Computed values

compound, symmetry, system, functional, surface energy γ [J/m²]
hexagonal SmMn6Sn6(11-22), "P6/mmm, no. 191", -, r²SCAN, 1.02
orthorhombic Ti3SiN(130), "Cmcm, no. 63", -, r²SCAN, 1.88
monoclinic ZnNiP4O12(001), "C2/c, no. 15", -, r2SCAN+U, 0.91
In4As3Te, I-42m, (101) surface, r2SCAN+rVV10, 0.49